First-principles data

Q: What does GGA-PBEsol give for K2SnPbF6 [Pm] (remark: doubtful: the cell and its end members may not have kept one structure)?
A: The KSnF3–KPbF3 mixing energy (P21/m endmembers as reference) is 1.109 meV per atom.